First-principles data

According to a mean-field microkinetic model on rev-vdW-DF2 (worse than guessing on published processes), thermal ALD of Mo on Mo(110) from Mo((CH3)3CN)2Cl2, then AlH3(N(CH3)3) (doses: 10 Pa for 2 s then 100 Pa for 10 s, with 5 s purges) (remark: this model missed its lab check; the model has no sink for the precursor's carbon, so any that stays limits growth; by-products leave only because the model's crowding weakens their binding; the cycles deposit an excess of the co-reactant's metal, with solid AlN favoured; the co-reactant alone keeps depositing its own metal) has a net Mo growth per cycle (200 °C) of 0.017 atoms/nm² and a net Mo growth per cycle (300 °C) of 0.086 atoms/nm². At the LAK on r²SCAN geometries level, an O atom (bonded to 2 In and 1 Ga; 3.51 Å from the defect) at interstitial H (charge +1; as a hydroxyl; nearest metals In at 2.7 Å, In at 2.7 Å, Ga at 2.8 Å, In at 2.8 Å and In at 2.9 Å) in amorphous In-Ga mixed oxide with a molar In-to-Ga ratio of 1:1 (remark: such values missed their lab check; a learned potential made the glass; includes a lasting rearrangement of the glass) shows a quadrupole coupling C_Q of ¹⁷O of 4.99 MHz.